formula  case  functional  remark  result
vacuum-separated ZrO2 (011) slab containing 8 cation planes and constructed from the non-centrosymmetric orthorhombic structure (space group Pca2_1)  polar axis: c, adsorbate: O as peroxide, atoms added per face per cell: 3, cell area: 38 Å²  one-shot HSE06 on r²SCAN+rVV10 orbitals and geometries  not checked against measurements; includes the effect of the field from its faces' net charge; rough, as the bare film leaves this phase  energy change from the bare film (per O added as a peroxide, taking up O2, negative if favorable) 0.889 eV
a free-standing (001) film of 6 cation layers cut from polar orthorhombic (Pca21) HfO2  polar axis c, with 1 H2O taken up on each face and 1 × (H⁺ taken off on the positive face and H⁺ added on the negative face) per 26 Å² cell  r²SCAN on r²SCAN+rVV10 geometries  not checked against measurements; rough, as the bare film leaves this phase  energy change from the bare film (per cell, taking up H2O, negative if favorable) -2.647 eV
vacuum-separated Hf0.5Zr0.5O2 (001) slab containing 6 cation planes and constructed from the non-centrosymmetric orthorhombic structure (space group Pca2_1)  polar axis c, Hf and Zr in alternate planes, with 1 × (3 O replaced by 2 N) on each face per 26 Å² cell, faces named by its polarization as cut  HSE06 on r²SCAN+rVV10 geometries  not checked against measurements; the film left that phase as it relaxed, and what it became depends on the search; rough, as the bare film leaves this phase  energy change from the bare film (per 3 O replaced by 2 N, taking up NH3 and giving off H2O, negative if favorable) 5.167 eV